DFT results

With LDA (VWN), we obtain for PtNi2Pb [I-4m2] (on the lattice of PtNi2Ga) a D(E) averaged from about 0.2 eV below to about 0.2 eV above E$_{F}$ of 0.459 states/eV per atom, a Fermi velocity averaged over the Fermi surface of 5.483 10⁵ m/s and a largest local spin magnetic moment μ$_{spin}$ of 0.000 Bohr magnetons.

Calculations on Al$_{2}$NiPt [Fm$\bar{3}$m, no. 225] with BLYP yield a D(E) averaged from about 0.2 eV below to about 0.2 eV above E$_{F}$ of 0.399 states/eV per atom and a Fermi velocity averaged over the Fermi surface of 8.006 10⁵ m/s.

With LDA, we obtain for Pd$_{5}$Zr [Cmmm, no. 65] a D(E) averaged from about 0.2 eV below to about 0.2 eV above E$_{F}$ of 0.427 states/eV per atom.

With r2SCAN, we obtain for TaZrC [P3m1] a D(E) averaged from about 0.2 eV below to about 0.2 eV above E$_{F}$ of 0.944 states/eV per atom, a Fermi velocity averaged over the Fermi surface of 2.938 10⁵ m/s, a direction-averaged Drude plasma frequency of 4.425 eV, a free-carrier plasma energy in the ab plane of 4.441 eV, a Drude plasma frequency for light polarized along c of 4.391 eV and a (ρλ)_avg over directions of 8.737 10⁻¹⁶ Ω m².

Calculations on Pt$_{2}$YCa [P4/mmm, no. 123] with r2SCAN+SOC yield a D(E) averaged from about 0.2 eV below to about 0.2 eV above E$_{F}$ of 0.425 states/eV per atom and a Fermi velocity averaged over the Fermi surface of 6.934 10⁵ m/s.

With r2SCAN, we obtain for zinc monoarsenide (ZnAs) [P$\bar{1}$, no. 2] (fixed ZnP cell) a D(E) averaged from about 0.2 eV below to about 0.2 eV above E$_{F}$ of 0.051 states/eV per atom.

With vdW-DF-C09, we obtain for ZnIr$_{2}$V [P4/mmm, no. 123] (biaxially strained by +1% in the (001) plane) a D(E) averaged from about 0.2 eV below to about 0.2 eV above E$_{F}$ of 0.767 states/eV per atom and a Fermi velocity averaged over the Fermi surface of 4.793 10⁵ m/s.

Calculations on AuCu2Ag [Pmmm] with r2SCAN+rVV10 (remark: doubtful: the average over energy may be far from the value at the Fermi level itself, and can even change the other way) yield a D(E) averaged from about 0.2 eV below to about 0.2 eV above E$_{F}$ of 0.269 states/eV per atom.

With PBEsol, we obtain for CrMo3Ru2 [R-3m] (remark: doubtful) a D(E) averaged from about 0.2 eV below to about 0.2 eV above E$_{F}$ of 0.704 states/eV per atom.

Calculations on ZnAu$_{2}$ [I4/mmm, no. 139] with HSE06 yield a D(E) averaged from about 0.2 eV below to about 0.2 eV above E$_{F}$ of 0.239 states/eV per atom and a Fermi velocity averaged over the Fermi surface of 12.73 10⁵ m/s.

Calculations on CuZnBa$_{2}$P$_{2}$ [P$\bar{6}$m2, no. 187] with LDA yield a D(E) averaged from about 0.2 eV below to about 0.2 eV above E$_{F}$ of 0.528 states/eV per atom and a largest local spin magnetic moment μ$_{spin}$ of 0.000 Bohr magnetons.

Calculations on ZnIr$_{2}$Zr [Fm$\bar{3}$m, no. 225] (fixed ZrCu$_{2}$Zn cell) with SOGGA yield a D(E) averaged from about 0.2 eV below to about 0.2 eV above E$_{F}$ of 0.097 states/eV per atom, a direction-averaged Drude plasma frequency of 2.179 eV and a (ρλ)_avg over directions of 65.11 10⁻¹⁶ Ω m².

Calculations on LiAuPtTi [I$\bar{4}$m2, no. 119] (fixed TiPtAuCu cell) with WC (remark: doubtful: the average over energy may be far from the value at the Fermi level itself, and can even change the other way) yield a D(E) averaged from about 0.2 eV below to about 0.2 eV above E$_{F}$ of 0.500 states/eV per atom.

With LDA (VWN), we obtain for Cu$_{5}$CaSi [P4/mmm, no. 123] a D(E) averaged from about 0.2 eV below to about 0.2 eV above E$_{F}$ of 0.274 states/eV per atom.

Calculations on PtNiGe [F$\bar{4}$3m, no. 216] (fixed PdPtGe cell) with PBEsol yield a D(E) averaged from about 0.2 eV below to about 0.2 eV above E$_{F}$ of 0.637 states/eV per atom, a Fermi velocity averaged over the Fermi surface of 4.743 10⁵ m/s and a largest local spin magnetic moment μ$_{spin}$ of 0.000 Bohr magnetons.

Calculations on tungsten digermanide (WGe$_{2}$) [I4/mmm, no. 139] ((001)-plane biaxial strain: +2%, cell clamped out of plane) with WC+SOC yield a D(E) averaged from about 0.2 eV below to about 0.2 eV above E$_{F}$ of 0.285 states/eV per atom and a Fermi velocity averaged over the Fermi surface of 4.011 10⁵ m/s.

With optB86b-vdW, we obtain for nickel monoselenide (NiSe) [R$\bar{3}$m, no. 166] (fixed NiTe cell) a D(E) averaged from about 0.2 eV below to about 0.2 eV above E$_{F}$ of 0.911 states/eV per atom and a Fermi velocity averaged over the Fermi surface of 3.321 10⁵ m/s.

With r2SCAN+rVV10, we obtain for Al$_{2}$GaNiRh$_{2}$Ti$_{3}$ [Amm2, no. 38] a D(E) averaged from about 0.2 eV below to about 0.2 eV above E$_{F}$ of 0.323 states/eV per atom.

Calculations on NiAgScMg [F$\bar{4}$3m, no. 216] with r2SCAN+rVV10 yield a D(E) averaged from about 0.2 eV below to about 0.2 eV above E$_{F}$ of 0.635 states/eV per atom and a Fermi velocity averaged over the Fermi surface of 5.604 10⁵ m/s.

Calculations on Ta2Se [P4/nmm] (+2.4% uniaxial strain along [100]) with optB88-vdW yield a D(E) averaged from about 0.2 eV below to about 0.2 eV above E$_{F}$ of 0.612 states/eV per atom, a total energy per atom referenced to zero strain of 5.574 meV atom⁻¹ and a uniaxial normal stress (compression negative) of 3.929 GPa.

Calculations on Mo4InB2P [P-6m2] with r2SCAN+D3(BJ)+SOC yield a D(E) averaged from about 0.2 eV below to about 0.2 eV above E$_{F}$ of 0.447 states/eV per atom.

With r2SCAN+SOC, we obtain for TiV2Ga3 [Cmmm] (+1.2% uniaxial strain along [010]) a D(E) averaged from about 0.2 eV below to about 0.2 eV above E$_{F}$ of 0.484 states/eV per atom, a total energy per atom referenced to zero strain of 0.678 meV atom⁻¹ and a uniaxial normal stress (compression negative) of 1.364 GPa.

Calculations on Sn$_{2}$Ru [I4/mcm, no. 140] (biaxially strained by -1% in the (110) plane) with PBEsol yield a D(E) averaged from about 0.2 eV below to about 0.2 eV above E$_{F}$ of 0.670 states/eV per atom, a total energy per atom referenced to zero strain of 3.249 meV atom⁻¹ and an average in-plane normal stress (+ tensile, − compressive) of -2.720 GPa.

Calculations on Sn3Si6C [Imm2] (+2% biaxial strain in the (001) plane) with PBEsol yield a D(E) averaged from about 0.2 eV below to about 0.2 eV above E$_{F}$ of 0.147 states/eV per atom, a total energy per atom referenced to zero strain of 6.994 meV atom⁻¹ and an average in-plane normal stress (+ tensile, − compressive) of 2.481 GPa.